DFT results

compound & system & method & remark & result \\
\hline
wurtzite-structure ZnO containing 8.33 at.% lithium and 8.33 at.% boron relative to total cations & σ = 0, monodomain, single SQS configuration, Zn$_{40}$Li$_{4}$B$_{4}$O$_{48}$ & hybrid DFT (HSE06) & the same calculation in r2SCAN+rVV10 missed its lab check & d33 piezoelectric coefficient 10.4 pm/V; d31 piezoelectric coefficient -4.5 pm/V; d15 piezoelectric coefficient -8.6 pm/V; d33,f piezo coefficient of a clamped thin film (c-axis direction) 6.63 pm/V \\
polar orthorhombic (Pca21) Hf$_{0.5}$Zr$_{0.5}$O$_{2}$ with Ge on 9.38% of the cation sites & zero stress, single Zr$_{15}$Hf$_{14}$Ge$_{3}$O$_{64}$ SQS, single domain, axis 1 ∥ long axis, axis 3 ∥ P (fluorite reference) & DFT-PBEsol & not checked against measurements; uncertain, as one strain is very soft & d33 piezoelectric coefficient -2.3 pm/V; d31 piezoelectric coefficient -7.2 pm/V; d32 piezoelectric coefficient -1.7 pm/V; d15 piezoelectric coefficient -9.1 pm/V; d24 piezoelectric coefficient 14.1 pm/V \\
polar Pca2₁ Hf$_{0.5}$Zr$_{0.5}$O$_{2}$ containing Y on 6.25% of cation sites together with compensating O-site vacancies on 1.56% of O sites & zero stress, single Hf$_{15}$Zr$_{15}$Y$_{2}$O$_{63}$ SQS, single domain, axis 1 ∥ long axis, axis 3 ∥ P (fluorite reference) & DFT (LDA) & not checked against measurements & d33 piezoelectric coefficient -3.1 pm/V; d31 piezoelectric coefficient -0.1 pm/V; d32 piezoelectric coefficient -2.7 pm/V; d15 piezoelectric coefficient -1.2 pm/V; d24 piezoelectric coefficient 8.5 pm/V; d33,f piezo coefficient of a clamped thin film (c-axis direction) -4.03 pm/V \\
Sr-substituted wurtzite ZnO (25% cation-site substitution) & σ = 0, monodomain, single SQS configuration, Zn$_{36}$Sr$_{12}$O$_{48}$ & DFT (LDA) & the same calculation in r2SCAN+rVV10 missed its lab check; uncertain, as one strain is very soft & d33 piezoelectric coefficient 24.5 pm/V; d31 piezoelectric coefficient -12.7 pm/V; d15 piezoelectric coefficient -22.9 pm/V \\
polar Pca2₁ Hf$_{0.5}$Zr$_{0.5}$O$_{2}$ containing Gd on 18.8% of cation sites together with compensating O-site vacancies on 4.69% of O sites & zero stress, single Hf$_{13}$Zr$_{13}$Gd$_{6}$O$_{61}$ SQS, single domain, axis 1 ∥ long axis, axis 3 ∥ P (fluorite reference) & DFT (r2SCAN) & not checked against measurements; the polar phase is strongly distorted; a more distorted form of the stress-free polar phase is lower & d33 piezoelectric coefficient -1.0 pm/V; d31 piezoelectric coefficient 1.3 pm/V; d32 piezoelectric coefficient -1.5 pm/V; d15 piezoelectric coefficient 0.7 pm/V; d24 piezoelectric coefficient 10.3 pm/V; d33,f piezo coefficient of a clamped thin film (c-axis direction) -1.16 pm/V \\
wurtzite-structure Al$_{0.67}$Sc$_{0.33}$N containing 4.17 at.% zinc and 4.17 at.% titanium relative to total cations & σ = 0, monodomain, single SQS configuration, Al$_{28}$Sc$_{16}$Ti$_{2}$Zn$_{2}$N$_{48}$ & r2SCAN+rVV10 & this method missed its lab check & d33 piezoelectric coefficient 27.6 pm/V; d31 piezoelectric coefficient -9.8 pm/V; d15 piezoelectric coefficient -2.3 pm/V; d33,f piezo coefficient of a clamped thin film (c-axis direction) 13.93 pm/V \\
polar orthorhombic (Pca21) HfO$_{2}$ with Ti on 18.8% of the cation sites & zero stress, single Hf$_{26}$Ti$_{6}$O$_{64}$ SQS, single domain, axis 1 ∥ long axis, axis 3 ∥ P (fluorite reference) & DFT (r2SCAN) & not checked against measurements; uncertain, as one strain is very soft; functionals disagree widely & d33 piezoelectric coefficient -9.3 pm/V \\
wurtzite AlN alloyed with In at 8.33% of cation sites, with In filling contiguous (0001) planes in turn & single-domain configuration, supercell of Al$_{44}$In$_{4}$N$_{48}$, σ$_{ij}$ = 0 for all components & DFT (r2SCAN) & the same calculation in r2SCAN+rVV10 missed its lab check & d33 piezoelectric coefficient 4.8 pm/V; d31 piezoelectric coefficient -2.1 pm/V; d15 piezoelectric coefficient -2.9 pm/V; d33,f piezo coefficient of a clamped thin film (c-axis direction) 3.67 pm/V \\